r2SCAN+rVV10 predicts that CO adsorbed on bare zinc-blende ZnS(110) (coverage 0.82 per nm², intact) has a shortest bond from adsorbate C to surface Zn of 2.18 Å and a largest change in C-O bond length on adsorption of -0.004 Å.

r2SCAN+rVV10 gives C<sub>2</sub>H<sub>4</sub> adsorbed on bare wurtzite-phase ZnO(10-10) (intact molecule, surface coverage 0.75 nm^-2) a shortest bond from adsorbate C to surface Zn of 2.36 Å, a largest change in C-C bond length on adsorption of 0.018 Å and a largest change in C-H bond length on adsorption of 0.003 Å.